We ran r²SCAN on Nb substituting for In in zinc-blende InSb (F-43m) (1 in 16) (remark: doubtful) and found that its substitutional energy is 1.76 eV.

When a S atom occupying a N lattice site (S_{N}) in MgZr3N (#47) (on 1 of 6 sublattice sites) is calculated with r²SCAN (remark: doubtful), the substitutional energy is 1.44 eV.

When a Pb atom occupying a Mg lattice site (Pb_{Mg}) in MgLaCuGa (#216) (on 1 of 8 sublattice sites) is calculated with LDA (remark: doubtful: it includes the strain energy of another functional's geometry), the substitutional energy is 0.16 eV.

We ran HSE06 on an Ir atom occupying a W lattice site (Ir_{W}) in W2B (#140) (on 1 of 16 sublattice sites) and found that its substitutional energy is 0.17 eV.

When a W atom occupying a Ta lattice site (W_{Ta}) in TaMo3 (#129) (on 1 of 8 sublattice sites) is calculated with BEEF-vdW (remark: doubtful: it includes the strain energy of another functional's geometry), the substitutional energy is 0.52 eV.

We ran SevenNet-0 (machine-learned potential) on a Bi atom occupying a Nb lattice site (Bi_{Nb}) in NbReS4 (#2) (on 1 of 6 sublattice sites) (remark: doubtful: it includes the strain energy of another functional's geometry) and found that its substitutional energy is 3.32 eV.

When a Ge atom occupying an In lattice site (Ge_{In}) (site 2 of 2) in In2GaAl3P6 (#6) (on 1 of 4 sublattice sites) is calculated with HSE06 (remark: doubtful: it includes the strain energy of another functional's geometry), the substitutional energy is 1.44 eV.

We ran r2SCAN+rVV10 on Mo substituting for Ru (site 1 of 2) in Ba4LaRu3O12 (R-3m) (1 in 6) (remark: not the ground state; doubtful: it includes the strain energy of another functional's geometry) and found that its substitutional energy is -3.23 eV.